We ran DFT (r2SCAN) on SrCa₂H₆ (#62) (remark: the crystal is unstable) and found that its energy to give off H2 is 1.90 eV per molecule.
We ran DFT (r2SCAN) on Li₄RhBeH₄ (#99) (remark: the crystal is unstable) and found that its energy to give off H2 is 0.92 eV per molecule.
When Mg₃W₂H₁₈ (#167) is calculated with r2SCANh, the energy to give off H2 is 0.16 eV per molecule and the mass that the first step gives off as H2 is 2.64 %.
We ran DFT (r2SCAN) on NaCoH₄ (#74) (remark: the crystal is unstable) and found that its energy to give off H2 is -0.82 eV per molecule.
When LaH2 (Pnma) is calculated with DFT (r2SCAN) (remark: the crystal is unstable), the energy to give off H2 is 1.75 eV per molecule.
When CeYH₄ (#123) is calculated with DFT (r2SCAN), the energy to give off H2 is 1.99 eV per molecule and the mass that the first step gives off as H2 is 0.86 %.